With r2SCAN, we obtain for κ-Hf₉Mo₄Fe an elongation of the equilibrium morphology of 1, a flatness of the crystal's equilibrium form of 1.01, a mean specific surface energy of the Wulff polyhedron of 2.226 J/m² and a ΔEf (5 nm particle) of 0.251 eV per atom.
With r2SCAN, we obtain for orthorhombic Zr₂Al₃ (space group Fdd2) a net magnetic moment μ of 0.0 μB/atom.
With r²SCAN+rVV10, we obtain for a (001)-oriented surface of tetragonal RbAu₂Bi₄ (space group P4₂/mnm) a specific surface energy of 0.5 J/m².
With G₀W₀@r²SCAN, we obtain for trigonal Nb₃SeI₃Cl₄ (space group P3m1) a computed G₀W₀ quasiparticle band gap of 1.59 eV.